## polar orthorhombic HfO$_{2}$ (space group 29) with cation-site Lu at 6.25% and compensating O vacancies on 1.56% of the O sublattice, (001) film at -2% biaxial strain, one quasi-random Hf30Lu2O63 cell
r2SCAN+rVV10 results
mean Bader charge of Lu: 2.20 e
mean Bader charge of Hf: 2.72 e
mean Bader charge of O: -1.37 e